Computed values

Pt2Cu3 in C2/m
functional: r2SCAN meta-GGA
plasma frequency: 4.97 eV
rms Fermi velocity: 5.15 ×10⁵ m/s
resistivity times mean free path: 12.0 ×10⁻¹⁶ Ω m²
lowest plasma frequency: 4.21 eV
highest plasma frequency: 5.79 eV
resistivity times mean free path along best axis: 10.0 ×10⁻¹⁶ Ω m²

Ce1 Ir1 Sb1 in Pnma
functional: r2SCAN meta-GGA
sizes of spin moments (with spin-orbit coupling, Ce): 0.75 μB

Al16 Ce2 Pt9 in Immm
functional: r2SCAN meta-GGA
electrons per atom (filled shells, Al 3p): 2.1
band centre from the Fermi level (filled shells, Al 3p): -4.13 eV

monoclinic trizinc diborate
functional: r2SCAN shifted to the HSE06 gap
refractive index at long wavelengths: 1.69
electronic permittivity: 2.86
refractive index at 589 nm: 1.71
birefringence at long wavelengths: 0.078
birefringence at 589 nm: 0.082
Abbe number: 57
expt.: Zn3(BO3)2 (phase not stated): refractive index = 1.669 (at 589 nm, least principal value)

SrY3Co in Pm-3m
functional: r2SCAN meta-GGA
energy of formation: 0.05 eV per atom

Ru2As3 in C2/m
functional: r2SCAN meta-GGA
states at the Fermi level: 0.33 per eV per atom

BaIn3Sn2 in C2/m
functional: r2SCAN meta-GGA
field gradient Vzz (Ba): -1.87 ×10²¹ V/m²
field gradient's asymmetry (Ba): 0.58
quadrupole coupling size (Ba): 10.7 MHz
highest NQR line (Ba): 5.63 MHz

BaSrCa2 in P4mm
functional: r2SCAN meta-GGA
quadrupole coupling size (Sr): 10.0 MHz
highest NQR line (Sr): 1.67 MHz